| Formula | Space group | System | Functional | Remark | Result | measured |
|---|---|---|---|---|---|---|
| hcp Sc | P63/mmc | +1.5% biaxial strain in the (10-10) plane | r²SCAN | - | c-axis lattice parameter 5.269 Å; crystallographic density D_x 2.940 g/cm³; mean nearest-neighbor separation 3.260 Å; minimum first-shell distance around Sc 3.260 Å; distance from scandium to the furthest atom in its first coordination sphere 3.379 Å; perpendicular strain ε_⊥ along the (10-10) normal -1.065 % | unstrained Sc (hcp, P63/mmc): a = 3.309, c = 5.256 Å; unstrained Sc (hexagonal, P63/mmc): density = 2.99 g/cm³ (298 K) |
| lutetium tantalate | P-4m2 | 6 GPa | GGA-PBEsol | doubtful | c-axis lattice parameter 5.154 Å | - |